GaN (P63mc), Ga-site Mg at an a+c mixed threading dislocation (TMD), slip vector 1/3⟨11-23⟩, slip plane (1-100), line sense [0001], minimum-energy core found, single defect in a cell 10.4 Å long along the line by dielectric-dependent r2SCAN hybrid on r2SCAN geometries (remark: the same calculation in r2SCAN missed its lab check in Si; may not be converged with the cell's size; an atom probe ranks the edge and mixed cores the other way) => binding energy to the dislocation (positive if they attract, charge -1) 1.02 eV
Mo (Im-3m), Ti on Mo's site at the 1/2⟨111⟩ 71° mixed dislocation, Burgers vector 1/2⟨111⟩, line along ⟨111⟩, glide plane (110), one defect per 8.1 Å of line by r2SCAN on PBEsol geometries (remark: this method missed its lab check in other metals; only the best place tried, as it's hardly bound or is repelled) => binding energy to the dislocation (positive if they attract) 0.03 eV
W (Im-3m), W-site Si impurity at the mixed dislocation (b = 1/2⟨111⟩, character angle 71°), 1/2⟨111⟩(110) slip system, dislocation line along ⟨111⟩, one defect every 8.2 Å along the dislocation by r2SCAN on PBEsol geometries (remark: this method missed its lab check) => binding energy to the dislocation (positive if they attract) 1.49 eV
Si (Fd-3m), V_Si at the core of an interstitial Frank partial dislocation, Burgers vector 1/3⟨111⟩, line along ⟨110⟩, fault plane (111), core structure: 5/7 ring, with every atom fourfold, one defect per 15.4 Å of line by dielectric-dependent r2SCAN hybrid on r2SCAN geometries (remark: the same calculation in r2SCAN missed its lab check) => binding energy to the dislocation (positive if they attract, charge 0) 2.76 eV
GaAs (F-43m), Cu on Ga's site at the As core of the 30° Shockley partial, Burgers vector 1/6⟨112⟩, line along ⟨110⟩, glide plane (111), core structure: glide set, with its core atoms paired along the line, one defect per 16.0 Å of line by HSE06 on r2SCAN geometries (remark: the same calculation in r2SCAN missed its lab check in Si) => binding energy to the dislocation (positive if they attract, charge 0) 0.96 eV
Ir (Fm-3m), Ir-site W impurity at the edge dislocation (b = 1/2⟨110⟩), 1/2⟨110⟩(111) slip system, dislocation line along ⟨112⟩, one defect every 9.4 Å along the dislocation by PBEsol (remark: the same calculation in r2SCAN missed its lab check in other metals) => binding energy to the dislocation (positive if they attract) 0.41 eV
Ge (Fd-3m), Ga on Ge's site at the 30° Shockley partial, Burgers vector 1/6⟨112⟩, line along ⟨110⟩, glide plane (111), core structure: glide set, with its core atoms paired along the line, one defect per 16.1 Å of line by HSE06 on r2SCAN geometries (remark: the same calculation in r2SCAN missed its lab check in Si; an electronic state is unsure) => binding energy to the dislocation (positive if they attract, Fermi level 0.11 eV above the valence band) 0.19 eV, binding energy to the dislocation (positive if they attract, Fermi level 0.61 eV above the valence band) 0.19 eV
SiC (F-43m), N on C's site at the C core of the Lomer edge dislocation, Burgers vector 1/2⟨110⟩, line along ⟨110⟩, glide plane (001), core structure: 5/7 ring, one defect per 12.3 Å of line by HSE06 on r2SCAN geometries (remark: the same calculation in r2SCAN missed its lab check in Si; the crystal between the cell's cores is strongly sheared) => binding energy to the dislocation (positive if they attract, charge +1) 0.98 eV
Ta (Im-3m), Ta-site Hf impurity at the edge dislocation (b = 1/2⟨111⟩), 1/2⟨111⟩(110) slip system, dislocation line along ⟨112⟩, one defect every 8.0 Å along the dislocation by RPBE on PBEsol geometries (remark: the same calculation in r2SCAN missed its lab check) => binding energy to the dislocation (positive if they attract) 0.50 eV
Cu (Fm-3m), Cu-site Al impurity at the edge dislocation (b = 1/2⟨110⟩), 1/2⟨110⟩(111) slip system, dislocation line along ⟨112⟩, one defect every 8.7 Å along the dislocation by r2SCAN on PBEsol geometries (remark: this method missed its lab check) => binding energy to the dislocation (positive if they attract) 0.12 eV
Rh (Fm-3m), Rh-site Au impurity at the edge dislocation (b = 1/2⟨110⟩), 1/2⟨110⟩(111) slip system, dislocation line along ⟨112⟩, one defect every 9.3 Å along the dislocation by r2SCAN on PBEsol geometries (remark: this method missed its lab check in other metals) => binding energy to the dislocation (positive if they attract) 0.48 eV
Ru (P63/mmc), Ge on Ru's site at the prismatic ⟨a⟩ edge dislocation, Burgers vector 1/3⟨11-20⟩, line along [0001], glide plane (1-100), one defect per 8.5 Å of line by RPBE on PBEsol geometries (remark: the same calculation in r2SCAN missed its lab check in other metals) => binding energy to the dislocation (positive if they attract) 1.23 eV